Calculated properties

tetragonal Ir₄RuSc₅ (No. 123) by r²SCAN => reflectance dip wavelength 440 nm, reflectance at the local minimum of the reflection spectrum 33 %